First-principles data

Crystal  Symmetry  Functional  Result
SrLaN4  C2  r2SCAN  interband part of Im ε(ω) at a photon energy of 3 eV 2.4; interband part of Im ε(ω) at a photon energy of 5 eV 3.5
Y2MgAg4Al3  P-4m2  r2SCAN  unscreened Drude plasma frequency ħω_p 5.33 eV; minimum principal-axis bare plasma energy ħω_p,min 4.73 eV; energy of the lowest-lying plasmon 11.42 eV; LSPR quality factor −ε′/ε″ (λ = 633 nm) 1.2; absorptance averaged over the solar spectrum in the opaque limit 32 %; luminous transmittance T_lum for a 10 nm thin film 49 %
KAmHfZrO6  Cm  HSE06  calculated minimum vertical gap between the valence and conduction bands 3.26 eV
AgCO2N3  Pbcm  r2SCAN  average Bader volume of Ag 20.4 Å^3; average Bader volume of C 6.4 Å^3; average Bader volume of O 15.5 Å^3; average Bader volume of N 12.3 Å^3